Calculated properties

clean Ru(0001), band of the symmetric C-H stretch of CH3 bonded to C (2 modes per cell) at the reacting site before the step ZnEt* → Zn* + Et* (earlier: ZnEt2 dissociates at its bond to Et), A_cell = 1.0 nm²
functional: r²SCAN+rVV10
remark: such values missed their lab check in r2SCAN+rVV10
harmonic vibrational frequency (intensity-weighted average): 2987 1/cm
Morse-corrected vibrational frequency: 2854 1/cm
harmonic wavenumber ν̃ of the deuterated analogue (D instead of H): 2146 1/cm

amorphous Si3N4 with 4.3 NH2/nm² and 4.3 NH/nm², band of the bend of NH bonded to two Si (mixed with the antisymmetric Si-N stretch of NH bonded to two Si; the higher in wavenumber of 2 such; one mode per cell) at the reacting site before the step N-H* + Hf(NMe2)4 → N-Hf(NMe2)3* + HNMe2, A_cell = 1.2 nm²
functional: GGA-PBEsol
remark: such values missed their lab check in r2SCAN+rVV10; one small patch, and a learned potential made the glass
harmonic vibrational frequency: 1069 1/cm